Calculated properties

initially bare wurtzite ZnO(10-10), after adsorbing 6.0 HBr per nm², 1.34 nm² cell by HSE06//r2SCAN+rVV10 (remark: a rebuilt layer, which a real surface needn't reach) -> E_VBM − E_vac for the upper half of the slab -7.69 eV, vacuum-referenced CBM projected on the upper half of the slab -5.73 eV
amorphous phase of In-Ga-Zn-O with 3:2:1 cation stoichiometry, O atom (bonded to 2 In, 1 Ga and 1 Zn; 3.85 Å from the defect) at an O vacancy holding two H (charge 0; as two H on metals; the missing O was bonded to 2 In, 1 Ga and 1 Zn; nearest metals Zn at 1.9 Å, Ga at 2.1 Å, In at 2.5 Å, In at 3.1 Å and In at 3.6 Å) by DFT (r2SCAN) (remark: such values missed their lab check; a learned potential made the glass) -> C_Q(¹⁷O) -2.97 MHz, asymmetry parameter η of the electric field gradient tensor 0.28
W segregated at the Σ9 (221)[1-10] symmetric tilt grain boundary in bcc Mo, substitutional at a Mo site 2.7 Å from the GB plane, one solute per 0.89 nm² by DFT (r2SCAN) (remark: this method missed its lab check) -> segregation energy ΔE_seg from a bulk Mo substitutional site (negative if bound) 0.06 eV
amorphous phase of In-Ga-Zn-O with 5:1:6 cation stoichiometry, O vacancy (charge +1; the missing O was bonded to 4 In; nearest metals In at 1.7 Å, In at 2.2 Å, In at 2.3 Å, In at 2.4 Å and Zn at 3.7 Å) by DFT (r2SCAN) (remark: not checked against measurements; a learned potential made the glass; it may ionize in a larger cell; this form is never the stable one in HSE06) -> square root of the second central moment of the full EPR spectrum due to In, Ga and H hyperfine interactions 236.5 mT, standard deviation σ of the entire In, Ga and H hyperfine pattern in ESR after removing the nucleus with the largest contribution 81.0 mT, PR_spin (fraction of cell, ≈160 atoms) 0.127
gas-phase ion-pair formation e⁻ + InMe2(CH2tBu) → InMe(CH2tBu)⁺ + CH3⁻ + e⁻ by ωB97M-V//ωB97X-D3(BJ) (remark: not checked against measurements) -> thermochemical threshold Eth(0 K) 8.22 eV
(0001) face of 4H-SiC with a single OH on every outermost silicon, reaction O-H* + HfCl4 → O-HfCl3* + HCl, 0.98 nm² supercell by HSE06-D3(BJ)//r2SCAN+rVV10 (remark: not checked against measurements; on the hexagonally stacked one of this polytype's two terraces) -> reaction energy to the adsorbed products, relative to the separated reactants -1.57 eV, reaction energy from the separated reactants to the separated products -1.18 eV, desorption energy E_des of the gas-phase product 0.39 eV
baddeleyite-type HfO2, Li-for-Hf substitution (LiHf), charge -2, spin 1/2, about C1 symmetry, nucleus: O with 1 Li at 1.93 Å and 2 Hf at 1.95 to 2.02 Å, 2.81 Å from the atom with the most spin by hybrid DFT (HSE06) (remark: this charge is never the stable one) -> local p-channel spin population (PAW-sphere projection) 0.014 electrons
ZrO2:Ge (Pca2₁, Ge on 3.12% of cation sites), no applied stress, one SQS realization with cell contents Zr31GeO64 by r2SCAN+rVV10 -> cell volume divided by the number of cation sites 33.85 Å3, average polar anion displacement relative to the fluorite structure 0.264 Å
cubic Si (space group Fd-3m, no. 227), uniaxial strain ⊥ (100), zero transverse strain by RPBE -> σ_true at 1.2% tensile strain 1.77 GPa, σ_true at 3% tensile strain 4.35 GPa, σ_true at 6% tensile strain 8.42 GPa, σ_true at 9% tensile strain 12.2 GPa, σ_true at 12% tensile strain 15.6 GPa, σ_true at 15% tensile strain 18.6 GPa
H3O⁺-mediated Ga–As bond hydrolysis in Ga(OH)2(H2O)–AsH2 (GaAs cluster model) in aqueous solution, explicit solvation by 6 extra waters, 1 molar etchant, hydrolytic mechanism by PBE0-D3(BJ)/SMD//B3LYP-D4 (remark: this method missed its lab check; the change with temperature is unreliable; the metal has fewer neighbors than in many solids, so may react far more easily than its film; the metal may hold too few waters; ωB97M-V's barriers on metals are below measured ones) -> log10 of the per-bond transition state theory rate in s⁻¹ at 80 °C in 1 M etchant 2.3, log10 of the per-bond transition state theory rate in s⁻¹ at 160 °C in 1 M etchant 4.1
the reaction Rh(CH3C(O)CHC(CH2)O)(C2H4)2* → Rh(C2H4)2* + CH3C(O)CHC(CH2)O* on Rh(211) by rev-vdW-DF2 (remark: this method puts whole depositions too far uphill; a pose with a barely broken bond is lower) -> ΔE of reaction with adsorbates at infinite separation -0.28 eV
SiCl4 adsorbed on GaN(0001), with H on three in four of the top Ga atoms, molecularly adsorbed at 0.95 per nm² by ωB97M-V//r2SCAN+rVV10 (remark: not checked against measurements; the slab has an unscreened polarization field; at best metastable, as a reacted form is lower in r2SCAN+rVV10; a bond of the surface opens) -> adsorption energy E_ads (negative = exothermic) -0.88 eV